First-principles data

According to harmonic transition-state theory on r2SCAN+rVV10//rev-vdW-DF2, the loss of one H atom from adsorbed CH3CH(CH2)NC to the Ni(111) surface, leaving CH3C(CH2)NC* and H* (remark: the same calculation in rev-vdW-DF2 missed its lab check on barriers) has a log10 k_f(200 °C) in s⁻¹ of 10.1, a log10 k_f(300 °C) in s⁻¹ of 10.5, a log10 k_f(400 °C) in s⁻¹ of 10.8 and a log10 of the backward rate constant in site⁻¹ s⁻¹ at 300 °C and unit coverages of 6.0.
According to optB88-vdW//r2SCAN+rVV10, the reaction [CH3S]* + HfCl4 → Cl* + [CH3S]HfCl3 at a full inhibitor layer of methanethiol (bound by MeSH → CH3S* + ½ H2; 6.3 per nm²) on bare Ru(0001) slab (1.57 nm² cell) (remark: not checked against measurements; a higher saddle may lie on the way; from a constrained structure, not a true saddle) has a ΔE‡ relative to the separated reactants of -0.25 eV and an E_a from the adsorbed state of 0.63 eV.
According to PBEsol (partly with r2SCAN force constants) + T-matrix and Boltzmann transport, Cu in an interstitial position (Cu_i) in zinc-blende BP (space group F-43m, #216) (charge +1, no free-carrier scattering) (remark: the same calculation in r2SCAN missed its lab check on dopants that give free carriers) has a κ_L at 300 K with 1 × 10¹⁷ defects/cm³ of 489 W/mK, a phonon thermal conductivity at 300 K and a defect density of 1 × 10¹⁸ cm⁻³ of 456 W/mK, a lattice thermal conductivity at 300 K for a defect concentration of 1 × 10¹⁹ cm⁻³ of 356 W/mK, a lattice contribution to the thermal conductivity at 300 K with 1 × 10²⁰ defects per cm³ of 181 W/mK and a phonon heat conductivity for 1 × 10²¹ defects per cubic centimeter at 300 K of 58.0 W/mK.
According to DFT (r2SCAN), an In atom (neighbours O at 2.13, 2.14, 2.16, 2.19, 2.25 and 2.39 Å; nearest metal In at 2.98 Å; 5.56 Å from the defect) at an O vacancy holding one H (charge 0; as H on metal; the missing O was bonded to 1 In and 2 Zn; nearest metals Zn at 1.8 Å, Zn at 2.2 Å, Zn at 2.8 Å, In at 3.0 Å and Zn at 3.3 Å) in amorphous mixed oxide of indium, gallium and zinc in the atomic proportions 1:1:2 (remark: a learned potential made the glass; it may ionize in a larger cell; this form is never the stable one in HSE06) has an integrated s spin density within the atom's PAW sphere of 0.007 electrons, an α minus β p-electron population in the atom's PAW sphere of 0.002 electrons and an atomic d spin population ρ_d within the PAW radius of 0.001 electrons.
According to transition-state theory on rev-vdW-DF2//r2SCAN+rVV10, the reaction [C2F3O2]* + MoCl5 → Cl* + [C2F3O2]MoCl4* at a full inhibitor layer of CF3COOH (bound by CF3COOH → C2O2F3* + ½ H2; 5.6 per nm²) on bare TiN(100) (1.78 nm² cell, gas at 10 Pa) (remark: not checked against measurements; from a constrained structure, not a true saddle; the final products' energy is unknown; with estimated vibrations) has a log10(r_net / s⁻¹) per site at 250 °C, competing reactions neglected of -42.2, a log10(r_net / s⁻¹) per site at 400 °C, competing reactions neglected of -33.3 and a log10(r_net / s⁻¹) per site at 550 °C, competing reactions neglected of -27.6.
According to r2SCAN-D4//ωB97X-D3(BJ), gaseous AlMe2(NEt2) (name: (diethylamido)dimethylaluminium) (remark: this method's mean absolute error is over its lab check's limit) has a VIE of 7.74 eV.
At the B2GP-PLYP-D3(BJ)//ωB97X-D3(BJ) level, the gas-phase dissociation MnOCl2 → MnOCl + Cl (remark: not checked against measurements; spin-contaminated) shows a bond dissociation energy D_0 of 2.29 eV.
At the RPBE//rev-vdW-DF2 level, the reaction Al(CH3CH(CH2)CH3)2(EtCp)* → Al(CH3CH(CH2)CH3)(EtCp)* + CH3CH(CH2)CH3* on Al/Ni-terminated NiAl(110) (remark: this method puts whole depositions too far uphill) shows a reaction energy with each species adsorbed separately of -0.38 eV.
According to transition-state theory on HSE06-D3(BJ)//r2SCAN+rVV10 with a CCSD(T) cluster correction, the reaction GeH3SiH3(g) → GeH2SiH3* + H* (dissociative adsorption) at two bonded surface atoms (bare Si and bare Si) on otherwise hydrogen-terminated Si(110) surface (1.25 nm² cell) (remark: r2SCAN+rVV10 missed its lab check on barriers) has a log10 of the reaction rate per free site (s⁻¹) from the gas phase at 1 Torr and 400 °C of 1.4, a log10 of the reaction rate per free site (s⁻¹) from the gas phase at 1 Torr and 600 °C of 1.4, a log10 of the reaction rate per free site (s⁻¹) from the gas phase at 1 Torr and 800 °C of 1.5, a log10 of the reaction rate per free site (s⁻¹) from the gas phase at 1 Torr and 1000 °C of 1.5, a log10(k/s⁻¹) from the adsorbed state at 400 °C of 9.3 and a log10(k/s⁻¹) from the adsorbed state at 600 °C of 10.0.
At the DLPNO-CCSD(T)/CBS//B3LYP-D4 plus ωB97M-V/SMD solvation level, the reaction of H2O with SiH(OH)(GeH3)2 in water to give Si(OH)2(GeH3)2 and H2 (undissociated molecules at 1 mol/L in pure water, no explicit solvent) (remark: checked against only a few measurements) shows a ΔG of reaction (25 °C) of -73.7 kJ/mol.
According to LAK on r2SCAN geometries, a Ga atom (neighbours O at 1.80, 1.87 and 1.87 Å; nearest metal In at 3.04 Å; 1.69 Å from the defect) with the most spin in its sphere at an O vacancy (charge +1; the missing O was bonded to 1 In and 2 Ga; nearest metals Ga at 1.7 Å, In at 2.1 Å, Ga at 2.4 Å, Ga at 2.7 Å and Ga at 3.5 Å) in amorphous In-Ga-O with In:Ga = 3:1 (remark: not checked against measurements; a learned potential made the glass; the isotropic part lacks core polarization; this form is never the stable one in HSE06) has a ⁶⁹Ga isotropic hyperfine coupling constant of 1260 MHz, a smallest-magnitude principal value of the ⁶⁹Ga hyperfine tensor of 1195 MHz, an intermediate-magnitude principal value of the ⁶⁹Ga hyperfine tensor of 1198 MHz and a principal ⁶⁹Ga hyperfine coupling constant of largest magnitude of 1386 MHz.
According to rev-vdW-DF2, the band of the Ge-H stretch of GeH bonded to Ge and two Si (mixed with the Ge-H stretch of GeH bonded to two Ge and Si; 2 modes per cell) on Si0.5Ge0.5(100), with OH on each dimer's Si and H on its Ge, on alternate sides of the row (1.2 nm² cell) (remark: not checked against measurements; one random arrangement of the alloy) has an infrared intensity per cell for polarization perpendicular to the surface of 44 km/mol.
According to hybrid DFT (HSE06), the H–Si complex (H_i–Si_Al) in α-Al2O3 (charge +1, spin 1/2, about C1 symmetry, nucleus: O with 4 Al at 1.84 to 1.98 Å and 1 H at 2.03 Å, 2.03 Å from the atom with the most spin) (remark: this charge is never the stable one) has a net p-electron spin within the atom's projector augmented-wave sphere of 0.040 electrons.
At the DD-PBE0 on HSE06 geometries level, Mn on In's site in bixbyite In2O3 (space group Ia-3) (charge 0, spin 2, on the In site with 6 O at a mean 2.19 Å, about C2 symmetry, nucleus: In with 6 O at 2.13 to 2.28 Å, 3.77 Å from the atom with the most spin, mean of 2 alike) shows an indium-115 quadrupole coupling constant eQV_zz/h of 173 MHz and a net unpaired spin inside the atomic Voronoi polyhedron of 0.002 electrons.
At the HISS + one-dimensional multiphonon theory with HSE06 coupling level, Na on Ga's site in wurtzite GaN (space group P63mc) (net spin 1 μB at charge -1 and 0 μB at charge -2) (remark: from an extrapolated curve; other routes probably dominate; such values missed their lab check badly, and real capture can be far faster) shows a hole capture cross-section σ_p at 300 K via direct multiphonon emission, defect charge q = -2 before capture of 3.6e-16 cm².
At the HSE06 on r2SCAN geometries level, an O atom (bonded to 1 Ga and 2 Zn; 2.72 Å from the defect) at interstitial H (charge -1; as H on metal; nearest metals Zn at 1.7 Å, Zn at 1.7 Å, In at 2.6 Å, Ga at 3.3 Å and Zn at 3.3 Å) in amorphous InGaZnO4 (remark: such values missed their lab check; a learned potential made the glass; usually not the lowest form at this charge) shows a ¹⁷O quadrupolar coupling constant C_Q of 5.32 MHz.
According to r2SCAN with half a core hole, an O atom (neighbours Ga at 1.82 Å (which has 4 O), Zn at 2.01 Å (4 O), In at 2.08 Å (4 O); 2.77 Å from the defect) at an O vacancy (charge +2; the missing O was bonded to 1 Ga and 3 Zn; nearest metals Ga at 2.1 Å, Zn at 2.2 Å, Zn at 2.3 Å, Zn at 2.7 Å and Zn at 3.2 Å) in amorphous mixed oxide of indium, gallium and zinc in the atomic proportions 2:1:2 (1 eV broadening, energy scale calibrated to ZnO's measured peak) (remark: not checked against measurements; a learned potential made the glass; includes a lasting rearrangement of the glass) has an O K-edge XAS peak cross-section (1st of 3 peaks) of 0.89 Mb, a σ_peak (O K-edge, 2nd of 3 peaks) of 0.95 Mb and a peak absorption cross section σ_peak at the oxygen K edge (3rd peak out of 3) of 0.59 Mb.
At the ωB97X-D3(BJ) level, gaseous GeFI2⁻ (singlet, anion of: fluorodiiodogermyl radical) shows a Hirshfeld charge on Ge of 0.07 e, a Hirshfeld charge on F of -0.32 e and a Hirshfeld net atomic charge on each iodine of -0.38 e.
At the harmonic transition-state theory on optB88-vdW//rev-vdW-DF2 level, Si2H6(ads) → 2 SiH3(ads) on Mo3Si(110) with Si termination (remark: the same calculation in rev-vdW-DF2 missed its lab check on barriers; an earlier saddle may be higher) shows a log10 of the backward rate constant in site⁻¹ s⁻¹ at 300 °C and unit coverages of 6.3 and a log10 γ at 300 °C, γ = reaction probability per gas-surface collision of 0.0.
At the ωB97X-D3(BJ) level, gaseous SiFBrI⁺ (singlet, cation of: bromofluoroiodosilyl radical) shows a zero-point vibrational energy (ZPVE) of 0.158 eV.
According to r2SCAN-D4//ωB97X-D3(BJ), dissociative ionization of gas-phase CHI2 by electron impact to give CI2⁺ + H + 2e⁻ (remark: not checked against measurements) has a thermochemical threshold at 0 K of 11.86 eV.
According to hybrid DFT (HSE06), a carbon divacancy (VC–VC) in 4H-SiC (on the quasi-cubic site of C and the quasi-cubic site of C, net spin 1 μB at charge -1 and 0 μB at charge -2) has a mass-weighted atomic displacement between the relaxed -1 and -2 charge states of 1.97 amu^½ Å and a maximum atomic displacement between charge states -1 and -2 of 0.24 Å.
At the r2SCAN+rVV10 level, the ligand transfer F* + CCl4 → Cl* + CFCl3, which hands Cl to a top Zr atom (originally bonded to 6 F) on β-ZrF4 (100) facet (1.54 nm² cell) shows a length of the Cl–Zr bond formed in the reaction, in the product geometry of 2.32 Å.
According to hybrid DFT (HSE06), YCuAl (space group P-62m) (r2SCAN structure) has an average Fermi velocity of 5.17 ×10⁵ m/s.
At the CCSD(T)//PBE0-D3(BJ) level, the gas-phase reaction InH2(vinyl) → InH + C2H4 (remark: not checked against measurements) shows an enthalpy of activation at 298 K (one step) of 217.4 kJ/mol.
At the ωB97X-D3(BJ) level, gaseous [(CuBr)2]⁺ (doublet, cation of: copper monobromide dimer) shows a harmonic vibrational frequency of mode 1 of 6 (ascending order) of 43 cm⁻¹, a harmonic vibrational frequency of mode 2 of 6 (ascending order) of 115 cm⁻¹, a harmonic vibrational frequency of mode 3 of 6 (ascending order) of 172 cm⁻¹, a harmonic vibrational frequency of mode 4 of 6 (ascending order) of 222 cm⁻¹, a harmonic vibrational frequency of mode 5 of 6 (ascending order) of 264 cm⁻¹ and a harmonic vibrational frequency of mode 6 of 6 (ascending order) of 280 cm⁻¹.
According to PBE0-D3(BJ)//ωB97X-D3(BJ), the gas-phase dissociative electron attachment e⁻ + SnF4(OMe2) → SnF3(OMe2) + F⁻ (remark: not checked against measurements) has a thermochemical threshold at 0 K of 1.36 eV.
According to ωB97M-V//ωB97X-D3(BJ), the ionizing electron–Ca(OH)2 collision producing Ca(OH) + OH⁺ + 2e in the gas phase (remark: not checked against measurements) has a thermochemical threshold at 0 K of 17.66 eV.
At the harmonic transition-state theory on optB88-vdW//rev-vdW-DF2 level, the reaction SiCl* + H* → HCl* + Si* on Si-terminated C49-TiSi2(021) (axes a < c < b) (remark: the same calculation in rev-vdW-DF2 missed its lab check on barriers) shows a log10 k_fwd (s⁻¹ per site, unit coverages) at 200 °C of -4.0, a log10 k_fwd (s⁻¹ per site, unit coverages) at 300 °C of -1.0, a log10 k_fwd (s⁻¹ per site, unit coverages) at 400 °C of 1.2 and a log10 of the backward rate constant in site⁻¹ s⁻¹ at 300 °C and unit coverages of 9.9.
At the transition-state theory on ωB97M-V//r2SCAN+rVV10 level, the reaction O-H* + Ru(EtCp)2 → O-Ru(EtCp)* + EtCpH (Ru(EtCp)2 = bis(ethylcyclopentadienyl)ruthenium) on amorphous Ta2O5 with 4.7 OH per 100 Å² of surface (1.27 nm² cell, gas at 10 Pa) (remark: r2SCAN+rVV10 missed its lab check on sticking probabilities; one patch of a glass that a learned potential made; the slab has a lower form) shows an Arrhenius activation energy E_a with the adsorbed state as initial state, T = 250 °C of 1.70 eV, a log10[k(250 °C)/s⁻¹] for the adsorbed precursor state reacting of -4.8, a log10 of the reverse rate constant in s⁻¹ at 250 °C of 11.1 and a log10 of the reaction probability at 250 °C of -9.6.
According to DFT (r2SCAN), Ni diffusing by the vacancy mechanism in Ru-Al compound RuAl (space group Pm-3m, #221) (on Al's site, paired with a vacancy of Al) (remark: not checked against measurements; a lower, disordered structure isn't counted; an upper bound; activation energies built on it missed their lab check) has a migration barrier in all three dimensions of 3.35 eV and a maximum saddle-point energy of the dopant-moving jumps, with the lowest dopant–vacancy pair as zero of 1.52 eV.
According to r2SCAN-D4/SMD//B3LYP-D4, the attack of aqueous OH⁻ on SiGe beneath its native oxide (modeled by the Ge(OSiH3)(SiH3)2-SiH3 cluster) with rupture of the Ge–Si bond (3 further explicit waters, etchant at 1 mol/L, associative path) (remark: this method missed its lab check; rough, as its top isn't a saddle; ωB97M-V's barriers for Ge and SiGe are far above those from measured etch rates) has a Gibbs energy of activation at 25 °C taken as the largest increase from the reactants or any preceding minimum of 107.6 kJ/mol and a log10(k_Eyring/s⁻¹) per bond at 25 °C with 1 mol/L etchant of -6.1.